First-principles data

| Compound | Symmetry | Functional | Bulk modulus K [GPa] |
|---|---|---|---|
| Nb6SnPb | Pm-3 | DFT-PBEsol | 173 |
| Ga₃Pt₂Sc₃ | P-62m, hexagonal | DFT-PBEsol | 109 |
| Li2Al2Se3S | C2 | PET-MAD-S 1.6 (machine-learned potential) | 41 |
| Cu₂Ba₂SO₃ | Fmmm, orthorhombic | DFT-PBEsol | 88 |
| InCaGe | P6₃/mmc, hexagonal | DFT-PBEsol | 46 |
| Bi₄Au₃AgCs₈ | C2/m, monoclinic | PET-OMAD-S (machine-learned potential) | 12 |
| Sc3In2Al3N8 | R3m | DFT-PBEsol | 217 |
| InAu₅Pd₆ | Immm, orthorhombic | PET-OMat-S (machine-learned potential) | 142 |
| YNiSiN | P4/nmm | DFT-PBEsol | 164 |
| MoSeTe | P6₃mc, hexagonal | rev-vdW-DF2 | 46 |
| NaLa2TlSe3S | Pm | PET-OMat-S (machine-learned potential) | 33 |
| Sr8Pd5Au | I-4 | PET-MAD-S 1.6 (machine-learned potential) | 36 |